compound & space group & case & functional & remark & result \\
\hline
As4 Cd1 Ga2 Sn1 & I-42m, No. 121 & (001) face, terminated by a half-occupied layer of Ga over 2 As, from the bulk band edges & HSE06 hybrid DFT & - & E$_{vac}$ − E$_{CBM}$ 4.32 eV \\
Ba1 Hg1 Se2 & Pmc2$_{1}$, No. 26 & lithium atom occupying a mercury lattice site (Li$_\text{Hg}$), 2b site (0.5, 0.14, 0.51) & r2SCAN+rVV10 with HSE06 band edges & - & emission FWHM at room temperature for electron capture in charge state 0 0.35 eV \\
D024 ZrPd$_{3}$ & P6$_{3}$/mmc, No. 194 & dilute Al impurity & r2SCAN meta-GGA & it replaces Zr; with a chemical potential of -2.91 eV for the replaced atom & solution energy relative to the elemental solute -2.39 eV \\
Zn2SiO4 & Pbca & (001) surface, ending in 2 O over Zn, from the bulk band edges & HSE06 hybrid DFT & - & E$_{vac}$ − E$_{CBM}$ 3.83 eV \\